First-principles data

| Crystal | Case | Theory | Remark | Result |
|---|---|---|---|---|
| Br/Si(111) | reaction H(g) + Br* → HBr(g) (abstraction by a radical) at a surface Si atom, A = 1.15 nm² per surface cell | transition-state theory on HSE06-D3(BJ)//r2SCAN+rVV10 | r2SCAN+rVV10 missed its lab check on barriers; a structure isn't fully relaxed; its electronic state is in doubt | log10 of the rate of crossing the barrier in s⁻¹ (from the gas at 1 Torr, per free site, 1000 °C) 5.4 |
| α-cristobalite SiO₂(101) at a hydroxyl coverage of 4.9 nm⁻² (one OH per silanol Si) | reaction O-H* + NbF5 → O-NbF4* + HF (first ligand exchange), in-plane supercell area of 1.63 nm² | transition-state theory on rev-vdW-DF2//r2SCAN+rVV10 | r2SCAN+rVV10 missed its lab check on barriers; the products lie above the transition state | log10 of the rate of crossing the barrier in s⁻¹ (from the gas at 1 Torr, per free site, 200 °C) 4.2; log10 of the rate of crossing the barrier in s⁻¹ (from the gas at 1 Torr, per free site, 300 °C) 3.5; log10 of the rate of crossing the barrier in s⁻¹ (from the gas at 1 Torr, per free site, 400 °C) 3.0; log10 of the rate constant of crossing the barrier in s⁻¹ (from the adsorbed state, 100 °C) 3.9; log10 of the rate constant of crossing the barrier in s⁻¹ (from the adsorbed state, 200 °C) 5.6; log10 of the rate constant of crossing the barrier in s⁻¹ (from the adsorbed state, 300 °C) 6.7 |
| Si₀.₅Ge₀.₅(100)(2×1) with two H per dimer (one on each atom) | etch step (*Si)SiF3 + HF(g) → *SiH + SiF4(g) (HF breaking the last Si-Si back bond; once the site has reacted with 2 HF), at the Si initially coordinated to three F (1.58, 1.59, 1.59 Å) and one Si (2.33 Å), cleavage of its 2.33 Å bond, 1.22 nm² surface cell | transition-state theory on RPBE//r2SCAN+rVV10 | r2SCAN+rVV10 missed its lab check on barriers; one random arrangement of the alloy | log10 of the rate of crossing the barrier in s⁻¹ (from the gas at 1 Torr, per free site, 25 °C) -21.6; log10 of the rate of crossing the barrier in s⁻¹ (from the gas at 1 Torr, per free site, 250 °C) -11.2; log10 of the rate of crossing the barrier in s⁻¹ (from the gas at 1 Torr, per free site, 600 °C) -5.5 |